Computed values

At the rVV10 level, CuMg14MnO16 (space group P4/mmm) (ε_biax = -0.8% in the (001) plane) shows a density of states N(E) averaged over approximately E_F ± 0.4 eV of 0.111 states/eV per atom, a DOS spin polarization near E_F of 41.95 % and a largest on-site spin moment of 3.665 μB.
At the DFT (PBEsol) level, In3Cu5O4 (space group C2/m) shows a density of states N(E) averaged over approximately E_F ± 0.4 eV of 0.244 states/eV per atom.
According to DFT (PBE), Ta2InSnS4 (space group P-6m2) (+1.5% uniaxial strain along [0001]) has a density of states N(E) averaged over approximately E_F ± 0.4 eV of 0.355 states/eV per atom.
According to DFT (LDA), Sn (space group P4/nmm) (ε_[001] = +1%, uniaxial) (remark: doubtful: it relaxed to a cell whose proportions differ from the given one's by over 8%) has a density of states N(E) averaged over approximately E_F ± 0.4 eV of 0.559 states/eV per atom, an E_strain of -5.754 meV atom⁻¹ and a longitudinal stress in uniaxial tension (+) or compression (−) of 1.497 GPa.
At the DFT (PBE) level, Sb (space group P4/mmm) shows a density of states N(E) averaged over approximately E_F ± 0.4 eV of 0.542 states/eV per atom.
At the DFT (r2SCAN) level, FeSe (space group Cmme) (ε_biax = +1.5% in the (001) plane) shows a density of states N(E) averaged over approximately E_F ± 0.4 eV of 0.305 states/eV per atom and a largest on-site spin moment of 2.751 μB.
At the rev-vdW-DF2 level, NbW2MoSe8 (space group Pmm2) shows a density of states N(E) averaged over approximately E_F ± 0.4 eV of 0.312 states/eV per atom.
At the DFT (LDA) level, ordered Hf0.2Zr0.8S2 (space group R-3m) shows a density of states N(E) averaged over approximately E_F ± 0.4 eV of 0.252 states/eV per atom.
At the DFT (PBEsol) level, HfMo2Si2Zr (space group Pmc21) shows a density of states N(E) averaged over approximately E_F ± 0.4 eV of 0.463 states/eV per atom.
At the DFT (r2SCAN) level, N3NbTaTi (space group C2/m) shows a density of states N(E) averaged over approximately E_F ± 0.4 eV of 0.422 states/eV per atom and an energy per atom referenced to the Imm2 atomic arrangement of 2.979 meV atom⁻¹.
According to DFT (PBEsol), AlAsMg10 (space group Amm2) has a density of states N(E) averaged over approximately E_F ± 0.4 eV of 0.390 states/eV per atom.
According to WC, Ba3TaTi2O9 (space group P4/mmm) (+1% biaxial strain in the (001) plane) has a density of states N(E) averaged over approximately E_F ± 0.4 eV of 0.190 states/eV per atom.
At the DFT (PBE) level, TaGe2 (space group Pnma) shows a density of states N(E) averaged over approximately E_F ± 0.4 eV of 0.460 states/eV per atom.
At the revTPSS level, NiSe (space group Fm-3m) shows a density of states N(E) averaged over approximately E_F ± 0.4 eV of 0.729 states/eV per atom.
According to GFN1-xTB (tight binding), TlTi5S8 (space group C2/m) (+2.4% biaxial strain in the (001) plane) has a density of states N(E) averaged over approximately E_F ± 0.4 eV of 2.275 states/eV per atom, an E_strain of 5.418 meV atom⁻¹ and an avg. in-plane stress (+ = tension) of 1.806 GPa.
According to DFT (LDA), Si8Ti3V (space group Amm2) has a density of states N(E) averaged over approximately E_F ± 0.4 eV of 0.363 states/eV per atom.
According to DFT (PBEsol), IrNi5Pt2Si8 (space group Pm) (ε_biax = +1.2% in the (001) plane) has a density of states N(E) averaged over approximately E_F ± 0.4 eV of 0.269 states/eV per atom, an E_strain of 4.221 meV atom⁻¹ and an avg. in-plane stress (+ = tension) of 4.234 GPa.
At the DFT (PBE) level, cubic pyrochlore Cd2O7Re2 shows a density of states N(E) averaged over approximately E_F ± 0.4 eV of 0.568 states/eV per atom, a DOS spin polarization near E_F of -5.92 % and a largest on-site spin moment of 0.301 μB.
At the DFT (PBE) level, Hf3NbO8 (space group P2/m) (remark: doubtful) shows a density of states N(E) averaged over approximately E_F ± 0.4 eV of 0.270 states/eV per atom.
At the DFT (LDA) level, Co3Hf (space group R-3m) shows a density of states N(E) averaged over approximately E_F ± 0.4 eV of 1.520 states/eV per atom, a DOS spin polarization near E_F of -49.57 % and a largest on-site spin moment of 1.074 μB.
At the DFT (PBEsol) level, Ga3InP6Sb2 (space group P-4m2) shows a density of states N(E) averaged over approximately E_F ± 0.4 eV of 0.393 states/eV per atom.
At the DFT (PBEsol) level, O8TiV2W (space group P2/m) (under 8 GPa pressure) shows a density of states N(E) averaged over approximately E_F ± 0.4 eV of 0.446 states/eV per atom, a DOS spin polarization near E_F of 74.95 % and a largest on-site spin moment of 1.506 μB.
According to DFT (PBE), In4Ni (space group Ccce) (ε_biax = -1% in the (001) plane) has a density of states N(E) averaged over approximately E_F ± 0.4 eV of 0.502 states/eV per atom.
According to DFT (r2SCAN), Re2S7SeW2 (space group P3m1) has a density of states N(E) averaged over approximately E_F ± 0.4 eV of 0.377 states/eV per atom.
At the DFT (PBEsol) level, C2GePb3 (space group C2221) shows a density of states N(E) averaged over approximately E_F ± 0.4 eV of 0.133 states/eV per atom.
According to PBE+D3(BJ), Hf2ZrSnSe8 (space group P2/m) has a density of states N(E) averaged over approximately E_F ± 0.4 eV of 0.146 states/eV per atom.
According to LDA (VWN), FeSn2 (space group Fmmm) has a density of states N(E) averaged over approximately E_F ± 0.4 eV of 0.640 states/eV per atom and a largest on-site spin moment of 1.738 μB. When FeSn2 (tetragonal, I4/mcm) is measured, the ordered moment is 1.6 μB (for Fe, neutron diffraction).
According to DFT (PBE), HfNb2O8Zr (space group Pmm2) (ε_biax = +0.75% in the (001) plane) (remark: doubtful: the average over energy may be far from the value at the Fermi level itself, and can even change the other way) has a density of states N(E) averaged over approximately E_F ± 0.4 eV of 0.510 states/eV per atom.
At the GFN1-xTB (tight binding) level, W3ReS6Se2 (space group P3m1) (remark: doubtful: it relaxed to a cell whose proportions differ from the given one's by over 8%) shows a density of states N(E) averaged over approximately E_F ± 0.4 eV of 0.259 states/eV per atom, a shear modulus (VRH average) of 26.30 GPa, an aggregate Young's modulus Y (VRH) of 67.71 GPa, an elastic tensor component C11 of 138.4 GPa, an elastic tensor component C12 of 42.48 GPa and an elastic tensor component C13 of 14.37 GPa.
At the DFT (PBE) level, FeGa2Te4 (space group P-42m) (under 6 GPa pressure) (remark: doubtful) shows a density of states N(E) averaged over approximately E_F ± 0.4 eV of 0.402 states/eV per atom.
According to DFT (PBE), CdMn2PdSb2 (space group Pm) (remark: doubtful: the cells may differ in a second way, such as a distortion that only some of them made, so their differences needn't come from the stated change) has a density of states N(E) averaged over approximately E_F ± 0.4 eV of 0.573 states/eV per atom, a DOS spin polarization near E_F of -2.24 % and a largest on-site spin moment of 3.427 μB.
According to WC, AsGa2N (space group Cm) has a density of states N(E) averaged over approximately E_F ± 0.4 eV of 0.072 states/eV per atom.